Calculated properties

With PET-OMat-S (machine-learned potential), we obtain for Ni₄TiGe₃ in Im3̄m (remark: without LO-TO splitting) a highest zone-center phonon of 242 cm⁻¹.